Crystal; Space group; Method; Shear modulus [GPa]; Young's modulus [GPa]
Ge1 P1 S1; Pnma; DFT-r2SCAN; 23; 56
Cs2 Pb1 Si1; I-42d; DFT-r2SCAN; 7; 17
CrB-type SrGe; -; r2SCAN+rVV10; 32; 77
Au1 Cu2 Ta1 Te4; Pma2; r2SCAN+rVV10; 22; 56
B12 Ni1; R-3m; DFT-r2SCAN; 138; 336
Ir2Te5; Pnnm; r2SCAN+rVV10; 43; 111
Hf2 Te2 Ti1; I4/mmm; r2SCAN+D4; 31; 77
Br1 Ca1 Cl4 Na1 Sn1; Cm; r2SCAN+rVV10; 8; 21
InGa3As4; I-42m; r2SCAN+rVV10; 42; 104
Ga3 Si1 Te2; R3m; r2SCAN+D4; 17; 43
spinel MgIn2O4; -; DFT-r2SCAN; 65; 170
Ag1 Bi1 S2; R-3m; DFT-r2SCAN; 18; 50
Mg2 O3 V1; P-3m1; DFT-r2SCAN; 126; 304
YSc3Tc8; P3m1; DFT-r2SCAN; 24; 69
Cr1 Ge2 Li6 Mg3 O12; Pm; r2SCAN+U; 44; 114
Cu3Mg4Hg4Ga3Te14; C222; DFT-r2SCAN; 17; 46
Ti1 W3; Fm-3m; DFT-r2SCAN; 89; 241
Co2 Sn1 Te1 Zr2; R3m; r2SCAN+rVV10; 83; 208
N1 O1 W1; P21/c; DFT-r2SCAN; 120; 310
Al1 As4 Ge1 In3 Si1; Cm; r2SCAN+rVV10; 36; 92
Cs4Cu6O5; P-62c; r2SCAN+U; 9; 24
H9 Mg2 Ni6 Re1; P-31m; DFT-r2SCAN; 47; 129
B7 Be1 Zr4; P6/mmm; DFT-r2SCAN; 223; 503
As1 Bi1 In2 K2; P4mm; r2SCAN+rVV10; 6; 18